Calculated properties

HSE06//r2SCAN+rVV10 gives the 4H-SiC(0001) surface with one OH on every topmost Si atom, after substitution of Cl for 1.0 OH per nm² (lateral cell area of 0.98 nm²) (remark: on the hexagonally stacked one of this polytype's two terraces; r2SCAN+rVV10 missed its lab check on level shifts; the starting surface has a lower form) a vacuum level shift relative to the unmodified surface, referenced to the electrostatic potential deep in the slab of 0.15 eV. RPBE gives N interstitial at the (112)[1-10] symmetric tilt GB in θ-CuAl2 (area per solute atom of 0.83 nm²) (remark: not checked against measurements) an energy of the solute at its most stable segregation site minus that at an interstitial site in bulk CuAl2 of 0.01 eV. transition-state theory on RPBE//r2SCAN+rVV10 gives the reaction Ga(CH3)2* + H* → GaCH3* + CH4(g) (elimination from an adsorbed fragment; the group's CH3 leaves with the other site's H) at two bonded surface atoms (Ga-H and N-Ga(CH3)2) on otherwise bare GaN(10-10) (1.32 nm² slab cell) (remark: not checked against measurements) a log10(k/s⁻¹) at 700 °C of 2.9, a log10(k/s⁻¹) at 900 °C of 4.7 and a log10(k/s⁻¹) at 1100 °C of 6.0. B2GP-PLYP-D3(BJ)//ωB97X-D3(BJ) predicts that the gas-phase dissociative electron attachment e⁻ + NbEtCl4 → NbCl4⁻ + C2H5 (remark: not checked against measurements) has a thermochemical threshold Eth(0 K) of -0.83 eV. ωB97M-V//ωB97X-D3(BJ) gives the gas-phase ion-pair formation e⁻ + Fe(dmbd)(CO)2 → Fe(CO)2⁻ + dmbd⁺ + e⁻ (dmbd: 2,3-dimethylbutadiene) (remark: not checked against measurements; a ground state's spin is unsure; spin-contaminated) a thermochemical threshold Eth(0 K) of 9.47 eV. r2SCAN with a full core hole gives an O atom (neighbours Ga at 1.85 Å (which has 4 O), Zn at 1.87 Å (3 O), Zn at 2.00 Å (5 O)) in a-InGaZnO (In:Ga:Zn = 2:1:1) (melt-quench model no. 2, without defects, 1 eV smearing, energy calibration from the experimental ZnO peak position) (remark: such values missed their lab check; a learned potential made the glass) an O K-edge absorption onset at a cross section of 0.25 Mb of 531.74 eV, a centroid energy of the O K-edge absorption spectrum between 528 and 548 eV of 538.54 eV, an E_peak (O K-edge XAS, peak 1 of 4) of 533.8 eV, a photon energy of O K-edge absorption peak 2 of 4 of 535.2 eV, an energy of the 3rd of 4 absorption maxima at the oxygen K edge of 538.5 eV and a photon energy of the 4th of 4 absorption maxima at the oxygen K edge of 541.9 eV. r2SCAN+rVV10//rev-vdW-DF2 gives cyclo[C(C(CH3)2)CHCHC(CH3)CHCH]_ad + O_ad → cyclo[C(C(CH2)(CH3))CHCHC(CH3)CHCH]_ad + OH_ad on the (0001) surface of Ru (remark: not checked against measurements) a reaction energy E_rxn, non-interacting separate adsorbates of 0.23 eV. r2SCAN ΔSCF on r2SCAN+rVV10 geometries gives a surface O atom (bonded to H and 2 La, and to Zr of the adsorbate; donating an H bond to O; 0.1 Å above the adsorbate-free surface's top heavy atom) beside the adsorbed product of the step O-H* + ZrCp(NMe2)3 → O-Zr(C5H5)(NMe2)2* + HNMe2 on hydroxylated (0001) surface of hexagonal La2O3 with 10.0 OH groups per nm² (0.83 nm⁻² coverage) (remark: its lab check passed, but had no case like this; one of several forms of this termination; the surface is metastable, as it has a lower form; the substrate's O line converged slowly; the product may have lower forms) an O 1s CLS in the initial-state approximation, relative to the substrate peak of 1.38 eV. r²SCAN gives AuTlSb (Pna21) (r²SCAN geometry, c < a < b setting) (remark: without dispersion, so weakly bound layers or chains may lie too far apart) an average Fermi velocity of 5.33 ×10⁵ m/s. r2SCAN+rVV10 predicts that one CO2 molecule in porous organosilicate glass (SiCOH) with two methyl groups to three Si (modelled as Si27C18O45H54) (at one cell's lowest site, centred 2.71 Å from the nearest atom of the undisturbed glass, closest contact O to H 2.76 Å) (remark: not checked against measurements; the glass is a bond-switching model) has an E_sol (vs. free gas, < 0 if bound) of -0.45 eV and a vibrational zero-point contribution to the solution energy E_sol of 0.02 eV. rev-vdW-DF2 gives HfCl4 adsorbed on W(110), with half a layer of O in threefold hollows (2×1) (coverage 0.88 per nm², intact) (remark: partly dissociated, with a bond stretched by over 18%; at best metastable, as a reacted form is lower in r2SCAN+rVV10) a min. d(Hf–O), adsorbate Hf to surface O of 2.09 Å. HSE06 (relaxed in HSE06) gives O_i in a-In2O3 (at a site where it relaxes in charge state 0 to a peroxide ion, with O–In bonds of 2.17, 2.46 and 2.46 Å on one O and 2.12 and 2.22 Å on the other) (remark: a learned potential made the glass; not checked against measurements, and a related check on crystals missed; the RPA puts such levels lower in energy; one site in one model; includes a lasting rearrangement of the glass) a charge-state transition level (2-/0) under the CBM of 0.38 eV. r²SCAN predicts that substitutional Al on the Si site (Al_Si) in NiSi2 (Fm-3m) (remark: not checked against measurements; the real crystal may never be dilute in its defects) has a formation energy relative to the most stable Al site in the extreme Ni-rich limit, where a native defect has zero formation energy of 0.00 eV, a formation energy relative to the most stable Al site in the extreme Si-rich limit, where a native defect has zero formation energy of 0.00 eV and an E_f − E_f,min for Al sites at mid-range chemical potentials of 0.00 eV. ωB97M-V//ωB97X-D3(BJ) gives gaseous CoCl2(NCMe)⁺ (cation of: (acetonitrile)dichlorocobalt) a spin multiplicity of the ground state of 5. ωB97X-D3(BJ) predicts that gaseous YCl2Br (name: bromodichloroyttrium) has a zero-point energy of 0.076 eV. RPBE//r2SCAN+rVV10 gives the etch step (*Si)3SiF + H2O2(g) → (*Si)2SiF(OH) + *Si(OH) (H2O2 breaking the Si-Si back bond) on Si(111) with one H on each top Si atom (lateral cell area of 1.15 nm²) (remark: not checked against measurements) a product energy with respect to the separated reactants of -2.52 eV. HSE predicts that nitrogen vacancy near the a-Al2O3/a-Si3N4 interface (at a depth of 0.2 Å in amorphous Si3N4 from interface 2, with 2 Al and 2 Si nearest neighbors) (remark: one site in one model; the defect moves or rebonds away from this site; this method missed its lab check) has an isotropic Al-27 hyperfine coupling constant of the atom with the largest spin density, charge state +2 of 316.6 MHz. r2SCAN ΔSCF on HSE06 geometries gives a Ga atom (bonded to 4 O at 1.79 to 1.95 Å; 2.2 Å from the defect's centre; 0.4 Å into the amorphous InGa3Zn2O8 from the interface) at an O vacancy with added 2 H (charge +4; 1.1 Å into the amorphous Al2O3 from the interface) in a stack of a-Al2O3/a-InGa3Zn2O8 stack (remark: atoms' shifts narrowly missed their lab check; one small model of the interface; includes a wider rearrangement of the stack; atoms move off their sites; the passivant doesn't stay bonded at the defect) a Ga 2p XPS peak shift toward higher binding energy from the average position inside the amorphous InGa3Zn2O8 before the defect is introduced of 1.09 eV. DD-PBE0 on HSE06 geometries gives substitutional Mn on the Hf site (Mn_Hf) in monoclinic HfO2 (charge -2, spin 5/2, about C1 symmetry, nucleus: Hf with 7 O at 1.96 to 2.28 Å, 3.83 Å from the atom with the most spin) (remark: hardly checked against measurements for such a metal; the isotropic part lacks core polarization) an isotropic hyperfine coupling constant of ¹⁷⁷Hf of 2.27 MHz and a ¹⁷⁷Hf anisotropic hyperfine parameter b (A∥ = a + 2b) of 0.11 MHz. scalar-relativistic PBE0 gives a pair of neutral Mo and I atoms in vacuum (lowest electronic state obtained, classical binary collision, repulsive part of the potential only, energy in the centre-of-mass frame) (remark: not checked against measurements) an elastic momentum-transfer cross section Qm at 100 eV of 5.68 Å², an elastic momentum-transfer cross section Qm at 300 eV of 3.56 Å², an elastic momentum-transfer cross section Qm at 1000 eV of 1.93 Å² and an elastic momentum-transfer cross section Qm at 3000 eV of 1.05 Å². scalar-relativistic r2SCAN gives a pair of neutral Sc and Re atoms in vacuum (lowest electronic state found, positive when Re carries the partial positive charge) a dipole moment at R = 1.3 Å of -0.48 D, a dipole moment at R = 1.4 Å of -1.09 D, a dipole moment at R = 1.5 Å of -1.69 D, a dipole moment at R = 1.6 Å of -4.67 D, a dipole moment at R = 1.8 Å of -4.72 D and a dipole moment at R = 2 Å of -3.80 D. ωB97M-V/SMD//B3LYP-D4 gives the third transition state in the aqueous cleavage of the Ti-O bond of Ti(OH)3-OTi(OH)3 (a cluster model of TiO2) by HF2⁻ (3 further explicit waters, etchant at 1 mol/L, a path on which the metal first binds the new group; at this point: H transfer) a Wiberg index of the scissile Ti–O bond to the leaving group of 0.61, an IAO atomic charge at the Ti centre of 1.47 e and a partial charge on the leaving oxygen from intrinsic atomic orbital analysis of -0.86 e. rev-vdW-DF2 gives a single N-for-Al substitution in the surface plane of RuAl(110) with mixed Al/Ru termination (relaxed N position: off-site) (remark: this method missed its lab check on pure metals; metastable, as the impurity lies lower away from the site) a formation energy of substitutional N at the Al site relative to NH3(g) − 3/2 H2(g) and Al(s) of 3.10 eV and an E_seg (vs. equivalent site 4.2 Å deep, negative when this site is preferred) of -1.31 eV. LDA predicts that boron-doped wurtzite GaN (16.7% of cation sites) ((0001) thin film under +2% biaxial strain, one quasirandom Ga40B8N48 supercell, monodomain state) (remark: the same calculation in r2SCAN+rVV10 missed its lab check) has a d33,f along the film normal of 2.55 pm/V.